Computed values

rev-vdW-DF2 predicts that WF6* → WF5* + F* on the Si-terminated tetragonal WSi2(112) surface (remark: the saddle is mainly another motion than the bond's breaking) has a W-F distance in the transition state (breaking bond) of 2.27 Å, a magnitude of the transition state's imaginary frequency (rigid slab) of 26 cm-1, a net Bader charge on the adsorbate in the transition state of -1.42 e and a zero-point correction to the forward barrier of 0.02 eV.

rev-vdW-DF2 gives *WOF4 + *B → *WOF3 + *BF on W(110) a W-F distance in the transition state (breaking bond) of 2.00 Å, a F-B distance in the transition state (forming bond) of 1.96 Å, a magnitude of the transition state's imaginary frequency (rigid slab) of 269 cm-1, a net Bader charge on the adsorbate in the transition state of -2.16 e and a zero-point correction to the forward barrier of -0.04 eV.